Compound, Symmetry, Functional, "α_L (directional mean, 300 K, PBEsol) [ppm/K]", PBEsol mean coefficient of linear thermal expansion (CLTE) between 300 and 1000 K [ppm/K], Thermodynamic Gruneisen parameter γ_th from PBEsol at T = 300 K, Thermal pressure coefficient αK_T at 300 K (PBEsol) [MPa/K]
monoclinic Ti6O11, #12, "PBEsol, quasi-harmonic to first order", 8.3, 10.0, 1.43, 4.12
monoclinic Co3RuPd2, #11, "PBEsol, quasi-harmonic to first order", 10.5, 11.0, 2.16, 6.98